DFT results

Compound & Space group & Case & Functional & Result \\
\hline
Zr$_{4}$TiIn$_{5}$ & #123 & - & WC & density of states within about 0.2 eV of the Fermi level 0.725 states/eV per atom \\
Sc2CoVO6 & R3 & - & MACE-MPA-0 (machine-learned potential) & volume 11.3 Å³ per atom \\
Ti$_{3}$Mo$_{2}$Cu & #123 & - & EAM (force field) & elastic constant C44 87.21 GPa; Poisson's ratio (Hill average) 0.300 \\
Cd$_{3}$Zn$_{2}$Se$_{4}$Te & #160 & - & PET-OMAD-S+D3(BJ) (machine-learned potential) & energy of formation -0.44 eV per atom \\
Fe$_{5}$Co$_{4}$Pt & #123 & +3.6% uniaxial deformation along [001], cell otherwise fixed & PBEsol & mean distance to the nearest neighbour 2.470 Å; shortest distance from Pt to its first shell of neighbours 2.696 Å; longest distance from Pt to its first shell of neighbours 2.752 Å \\
C3H20N4O10 & Fmm2 & - & r2SCAN+D3(BJ) & mean electron mass 0.63 electron masses \\
Ti$_{4}$W$_{5}$ & #139 & under uniaxial strain of +3.6% in the [100] direction & HSE06 & calculated band gap 0.00 eV \\
Pt$_{5}$Zn & #123 & - & r2SCAN+rVV10 & density of states within about 0.2 eV of the Fermi level 1.183 states/eV per atom \\